Calculated properties

## the reaction Si2H6* + F* → SiH3SiH2* + HF* on Si-terminated PtSi(011) (axes b < a < c) precovered with 5.1 F per nm², 1.58 nm² cell
r2SCAN+rVV10//rev-vdW-DF2 results
remark: the same calculation in rev-vdW-DF2 missed its lab check on clean surfaces' barriers; it may split as it lands; the surface itself rearranges; only an estimate, as no saddle converged
E_TS − E_IS, with the reactants adsorbed separately as the initial state: 1.82 eV

## Si(111) with a full OH monolayer on the surface Si atoms, after 2.6 nm⁻² of the OH have been replaced by F, reaction OH(surface) + 1/2 F2(g) → F(surface) + 1/2 O2(g) + 1/2 H2(g), surface unit cell of 1.15 nm²
HSE06//r2SCAN+rVV10 results
remark: r2SCAN+rVV10 missed its lab check on metals
mean reaction energy between zero coverage and this coverage: -0.63 eV

## bare Re(0001) surface, reaction AlMe3 → AlMe2* + Me* (dissociative adsorption), surface cell area 1.05 nm²
transition-state theory on r2SCAN+rVV10 results
remark: this method missed its lab check on barriers
log10 of the rate constant in s⁻¹ from the adsorbed state at 100 °C: 11.9

## reaction Mo(C6H6)2* → Mo(cyclo[CCHCHCHCHCH])(C6H6)* + H* on Si-terminated tetragonal MoSi2(112) precovered with 19.4 Mo per nm², 1.65 nm² surface supercell
harmonic transition-state theory on optB88-vdW//rev-vdW-DF2 results
remark: the same calculation in rev-vdW-DF2 missed its lab check on clean surfaces' barriers; the barrier may be far too high, as the path may not begin at the reactant's lowest pose; the surface itself rearranges; may be too fast, as any rise to the separated fragments isn't counted
base-10 logarithm of the reactive sticking coefficient at 300 °C: 0.0

## bare Cu(100) surface, reacted Si2H6 (split into 2 × SiH3 (on Cu)), θ = 0.99 nm⁻²
r2SCAN on r2SCAN+rVV10 geometries results
remark: other products may be lower
WF after adsorption: 4.46 eV

## gaseous MoCl(NCMe)2, name: bis(acetonitrile)chloromolybdenum
PBE0-D3(BJ)//ωB97X-D3(BJ) results
remark: not checked against measurements
vertical ionization potential: 7.71 eV
adiabatic ionization energy (rearranged cation): 6.70 eV
vertical EA: 0.93 eV
anion VDE: 1.71 eV

## orthorhombic rhodium silicide in Pnma, no. 62, substitutional manganese impurity at the rhodium site (Mn_Rh), element-rich limits at μ_i = μ_i(pure element) or where a vacancy formation energy reaches zero, other compounds neglected
optB86b-vdW on r2SCAN geometries results
remark: not checked against measurements
solution energy of Mn under Rh-rich conditions, relative to bulk Mn: 1.24 eV
solution energy of Mn under Si-rich conditions, relative to bulk Mn: -0.33 eV

## the reaction HCOOH* → HCOO* + H* on Mo(110) precovered with 2.3 (EtCp) per nm², 1.75 nm² cell
RPBE//rev-vdW-DF2 results
remark: not checked against measurements
energy change of the surface reaction, each species adsorbed on its own: -0.64 eV